Compound; Space group; System; Theory; Remark; Result
α-quartz SiO2; P3221; interstitial Cu, charge +2, spin 1/2, about C1 symmetry, nucleus: O with 2 Si at 1.65 to 1.67 Å and 1 Cu at 2.23 Å, 2.23 Å from the atom with the most spin; DD-PBE0 on HSE06 geometries; the sign means little, as η is near 1; eQV_zz/h at the ¹⁷O nucleus 4.61 MHz
monoclinic HfO2; No. 14; cobalt in an interstitial position (Co_i), charge +2, spin 1/2, about Ci symmetry, nucleus: O with 1 Co at 1.89 Å and 3 Hf at 2.15 to 2.22 Å, 1.89 Å from the atom with the most spin, mean of 2 alike; r2SCAN on HSE06 geometries; -; "eQV_zz/h at the ¹⁷O nucleus -3.91 MHz; integrated spin magnetization in the atom's Voronoi volume -0.024 electrons"